compound	case	functional	remark	reactive adsorption energy from the gas (negative if exothermic) [eV]
CF2 adsorbate on the (101) surface of α-cristobalite SiO2 bearing 2.4 Me3SiO– and 2.4 OH groups per nm²	coverage 0.61 per nm², reacted: CHF2 (with H from the surface, on C)	HSE06-D3//r²SCAN+rVV10	not checked against measurements; one of several forms of this termination; other products may be lower	-2.83
hexafluorobutadiene adsorbed on Si(100)-(2×1), with one OH and one H on each dimer, and every OH on the same side of the row	coverage 0.85 per nm², reacted: split into C4F5 (on Si) and F (on Si), 1 C-F bond opened	HSE06-D3//r²SCAN+rVV10	not checked against measurements; other products may be lower	-2.68